Simulation summary

According to DFT-HSE06, Al2ZnLaSi [I4mm] (remark: doubtful: it includes the strain energy of another functional's geometry) has a formation enthalpy of -0.48 eV per atom.